| Formula | Space group | Case | Theory | Total spin moment per cell [μB] | Highest spin magnetic moment among all atomic sites [μB] |
|---|---|---|---|---|---|
| magnesium molybdenum oxide Mg3MoO6 | R3, rhombohedral | gold replacing magnesium (site 2 of 3), 16.7% Au substitution | MGGAC | 0.996 | 0.461 |
| InSiTe3 | P-31m, trigonal | bismuth replacing silicon, 16.7% Bi substitution | M06-SX | 1 | 0.123 |
| scheelite-type CaMoO4 | - | silicon replacing oxygen, 1 out of 16 | r²SCAN | 0.000 | 0.463 |
| barium calcium sulfide Ba2CaS3 | P-3m1, trigonal | arsenic replacing sulfur (next to 3 Ba and 3 Ca), 1 out of 12 | LDA | 1 | 0.551 |